First-principles data

When orthorhombic SrCmVO4 (No. 39) is calculated with r2SCAN+U, the energy above hull is 0.0 meV/atom, the density is 8.05 g/cm³, the net moment is 5 μB per formula unit and the formation energy with spin-orbit coupling is -3.115 eV/atom.

When orthorhombic VTiRb2S4 (No. 70) is calculated with r2SCAN+rVV10, the volume is 28.2 Å³ per atom.